| Formula | Symmetry | Functional | Computed band gap [eV] |
|---|---|---|---|
| ordered Ba0.5Ca0.5S | R-3m, rhombohedral | LDA | 1.92 |